Simulation summary

Ge0.025Zr0.975O2 (P2_1/c), chemically disordered alloy by HSE => calculated band gap with SOC 5.10 eV, calculated direct gap E_g^dir 5.16 eV
Ba5Au2In (I4/mcm) by r²SCAN => calculated band gap with SOC 0.00 eV
Ag0.5Cu1.5CdGeS4 (Pmn21), random alloy by HSE => calculated band gap with SOC 1.61 eV, calculated band gap bowing parameter 0.42 eV
Cu2ZnSn0.625Ge0.375S4 (Pmn2_1), chemically disordered alloy by HSE => calculated band gap with SOC 1.41 eV, calculated band gap bowing parameter 0.11 eV
GeSe0.244Te0.756 (R3m), chemically disordered alloy by HSE => calculated band gap with SOC 0.70 eV, calculated direct gap E_g^dir 0.91 eV, calculated band gap bowing parameter -0.19 eV
In0.5Sc1.5Si2O7 (C2/m), chemically disordered alloy by HSE => calculated band gap with SOC 5.98 eV, calculated band gap bowing parameter 1.67 eV
Sr0.75Ca0.25MoO4 (I4_1/a), chemically disordered alloy by HSE => calculated band gap with SOC 5.15 eV, calculated band gap bowing parameter 0.03 eV
La0.875Y0.125VO4 (I41/amd), random alloy by HSE => calculated band gap with SOC 4.57 eV, calculated direct gap E_g^dir 4.59 eV, calculated band gap bowing parameter 0.17 eV